Calculated properties

FeCoPtNi (space group R3m), (11-20) surface, 7.8 Å film
functional: EAM (force field)
surface formation energy: 2.38 J/m^2

cubic KSbF6 (001) surface (space group Fm-3m, cubic), 4.5 Å thick
functional: PBEsol
surface formation energy: 0.08 J/m^2